MgAlSiAs3 in No. 20, (301) surface plane by DFT (r2SCAN) => surface energy 0.80 J m⁻²
Dy2MgTiO6 in No. 160, (11-20) surface plane by DFT (r2SCAN) => surface energy 0.80 J m⁻²
NbTeI in P31m, (10-13) surface by r²SCAN+rVV10 => surface energy 0.35 J m⁻²
ZrSn2O6 in No. 60, (310) surface plane by DFT (r2SCAN) => surface energy 1.43 J m⁻²
Al2WN4 in No. 122, (110) surface plane by DFT (r2SCAN) => surface energy 1.85 J m⁻²
RuAl3 in No. 221, (110) surface plane by DFT (r2SCAN) => surface energy 1.28 J m⁻²
chalcopyrite GaAlAs2 in No. 122, (110) surface plane by r²SCAN+rVV10 => surface energy 0.92 J m⁻²
BaY2Au2ZnSb4 in No. 122, (211) surface plane by DFT (r2SCAN) => surface energy 0.63 J m⁻²
GeOsSe in No. 31, (110) surface plane by r²SCAN+rVV10 => surface energy 1.45 J m⁻²
Li2In3Ge3 in No. 44, (031) surface plane by DFT-PBEsol => surface energy 0.69 J m⁻²
FeNi2 in I41/amd, (118) surface by DFT (r2SCAN) => surface energy 2.40 J m⁻²
CsAlSn4Ge in No. 43, (011) surface plane by DFT (r2SCAN) => surface energy 0.41 J m⁻²
WB2S4 in R-3m, (0001) surface by r²SCAN+rVV10 => surface energy 0.16 J m⁻²
As3N in R-3m, (0001) surface by r²SCAN+rVV10 => surface energy 0.20 J m⁻²
NdNbO4 in C2/c, (010) surface by DFT (r2SCAN) => surface energy 0.81 J m⁻²
2H-SiC in No. 186, (10-10) surface plane by DFT (r2SCAN) => surface energy 2.60 J m⁻²; vs expt.: SiC (hexagonal, P63mc): mean surface energy = 3 J/m²